Calculated properties

When the point defect B$_{C}$ in Ta$_{2}$TiCN$_{2}$ (Pm, No. 6) (25% B doping) is calculated with r2SCAN, the DOS within ~0.4 eV of E$_{F}$ is 0.380 states/eV per atom. When the point defect Bi$_{Sn}$ (site 3 of 3) in ordered Si$_{0.5}$Sn$_{0.5}$ (Imm2, No. 44) (-1.2% equibiaxial strain parallel to (001), Bi doping level 16.7%) is calculated with PBE, the cell length a is 4.197 Å, the unit-cell edge length b is 4.246 Å, the c-axis length is 18.84 Å, the average distance from the dopant site to its 4 nearest neighbors is 2.841 Å and the volume change per atom is 2.110 %. When the (10-10) surface of PdNi (R-3m) (6.1 Å film) is calculated with MEAM (force field), the surface energy per unit area is 1.5 J/m2. When a (001)-oriented surface of WMoC (P2$_{1}$/c, No. 14) (d$_{slab}$ = 6.0 Å) is calculated with PBEsol, the avg. NN distance r$_{NN}$ is 2.065 Å, the distance between the top and bottom atomic planes of the slab is 4.634 Å and the smallest interatomic separation is 2.035 Å. When a (11$\bar{2}$0)-oriented surface of MnCoSn (P6$_{3}$/mmc, No. 194) (d$_{slab}$ = 8.6 Å) is calculated with PBEsol, the magnetization M is 1.4 μB per atom. We ran PET-MAD-S 1.6 (machine-learned potential) on a (11$\bar{2}$0)-oriented surface of MgLu (P$\bar{6}$m2, No. 187) (d$_{slab}$ = 6.5 Å) and found that its surface energy per unit area is 1.0 J/m2. We ran PBE on TiVWN$_{3}$ (Amm2, No. 38) and found that its cell volume per atom is 10 Å^3/atom. When a (001)-oriented surface of KNa$_{2}$SbS$_{4}$ (I$\bar{4}$2m, No. 121) (d$_{slab}$ = 11.7 Å) is calculated with PBE, the IP is 6.2 eV. We ran LDA on a (100)-oriented surface of Sc$_{3}$CoC$_{4}$ (Immm, No. 71) (d$_{slab}$ = 3.4 Å) and found that its vacuum work function is 2.9 eV. We ran PBE on the point defect B$_{i}$[0] in ordered W$_{0.75}$Mo$_{0.25}$N (P3m1, No. 156) (32 atoms per supercell) and found that its DOS within ~0.4 eV of E$_{F}$ is 0.580 states/eV per atom. We ran PBEsol on the point defect V$_{Sn}$[0] in Mg$_{2}$SnSiN$_{4}$ (I$\bar{4}$, No. 82) (supercell size: 32 atoms, reference: pure elements) and found that its formation energy is 7.7 eV. We ran PBE on the point defect Pd$_{Lu}$[0] in L12 LuPd$_{3}$ (32 atoms per supercell) (remark: doubtful) and found that its DOS within ~0.4 eV of E$_{F}$ is 0.661 states/eV per atom. We ran PBEsol on SrAu2Ge2 (Fmmm) and found that its DOS within ~0.4 eV of E$_{F}$ is 0.337 states/eV per atom. We ran rev-vdW-DF2 on Cd$_{5}$S$_{2}$Se$_{2}$Te (Imm2, No. 44) (remark: doubtful: it includes the strain energy of another functional's geometry) and found that its formation enthalpy is -0.6 eV/atom. When ordered Na$_{1.75}$Li$_{0.25}$O (P$\bar{4}$3m, No. 215) is calculated with LDA (VWN), the calculated VBM–CBM gap is 2.0 eV. When the (100) surface of Ru2CoAl3 (Cmmm) (8.3 Å film) is calculated with PBEsol, the vacuum work function is 4.8 eV. When a (100)-oriented surface of D022-TiGa$_{3}$ (d$_{slab}$ = 3.8 Å) is calculated with PBE, the avg. NN distance r$_{NN}$ is 2.630 Å, the distance between the top and bottom atomic planes of the slab is 2.255 Å and the smallest interatomic separation is 2.620 Å. When a two-dimensional crystal of CdHgPCl (R3m, No. 160) (3-layer) is calculated with PET-MAD-S 1.6+D3(BJ) (machine-learned potential), the energy of cleavage is 0.3 J/m2. We ran SevenNet-0 (machine-learned potential) on a (110)-oriented surface of RuCoPtNi (P4mm, No. 99) (d$_{slab}$ = 3.7 Å) and found that its surface energy per unit area is 1.9 J/m2. When a (001)-oriented surface of C49-TiSi$_{2}$ (d$_{slab}$ = 5.3 Å) is calculated with PBEsol, the surface energy per unit area is 1.9 J/m2. We ran PBE on the (100) surface of CaMg (Cmmm) (3.9 Å film) and found that its surface energy per unit area is 0.6 J/m2. We ran r2SCAN on the point defect As$_{Na}$[0] in NaZnAs (P4/nmm, No. 129) (24 atoms per supercell) and found that its mean outward relaxation of the nearest neighbours around the defect is -0.005 Å and its largest host-atom relaxation distance is 0.075 Å. We ran PBEsol on a (010)-oriented surface of PdSeS (P2$_{1}$2$_{1}$2$_{1}$, No. 19) (d$_{slab}$ = 5.8 Å) and found that its IP is 5.4 eV. We ran LDA on Sb substituting for S (next to 3 Nb) in NbSnS4 (P-3m1) (25% Sb) and found that its DOS within ~0.4 eV of E$_{F}$ is 0.364 states/eV per atom. We ran r2SCAN on a (110)-oriented surface of Ba$_{2}$PtH$_{6}$ (Cmce, No. 64) (d$_{slab}$ = 5.4 Å) and found that its IP is 3.8 eV. When Cs substituting for K in KBi2 (Fd-3m) (1 in 8) is calculated with optB86b-vdW (remark: doubtful: the k-mesh, or the interpolation on it, may be too coarse), the DOS within ~0.4 eV of E$_{F}$ is 0.288 states/eV per atom. When a (11$\bar{2}$0)-oriented surface of wurtzite Si$_{0.5}$Ge$_{0.5}$ (P6$_{3}$mc, No. 186) (7.8-Å-thick slab passivated with hydrogen) is calculated with HSE06@PBE, the IP is 5.1 eV. We ran LDA on the (100) surface of NbW2Si6 (C2/m) (11.9 Å film) and found that its vacuum work function is 5.0 eV. We ran PBE on ordered MgSe$_{0.25}$Te$_{0.75}$ (Cm, No. 8) and found that its cell length a is 16.63 Å, its unit-cell edge length b is 4.521 Å and its c-axis length is 7.819 Å. We ran HSE06@PBE on a sheet of In2SeS (R3m) (4 layers) (remark: doubtful) and found that its IP is 5.7 eV. We ran GLLB-SC on pyrite-type MgTe$_{2}$ (Pa$\bar{3}$, No. 205) and found that its harmonic average of the effective mass of holes over crystal directions is 0.622 mₑ. We ran PBEsol on Ta$_{2}$WMo$_{2}$ (I4mm, No. 107) and found that its formation enthalpy is -0.2 eV/atom.